When orthorhombic TiNiSi (space group Pnma) is calculated with PET-OMat-S (machine-learned potential), the formation enthalpy is -0.82 eV atom⁻¹. When NiPtCu6 (space group I4mm) (1 + 1 superlattice) is calculated with LDA (remark: doubtful: it includes the strain energy of another functional's geometry), the formation enthalpy is -0.04 eV atom⁻¹. When Ti4CoCuAl4 (space group P4mm) (2 + 2 superlattice) is calculated with r2SCAN, the formation enthalpy is -0.41 eV atom⁻¹. When Sr2Ni2Cu2SiGe (space group P3m1) (1/1 superlattice) is calculated with r2SCAN, the formation enthalpy is -0.39 eV atom⁻¹.